Th3Y (Pm-3m, No. 221), (111) face, 5.7 Å film | DFT (r2SCAN) | computed band gap 0.00 eV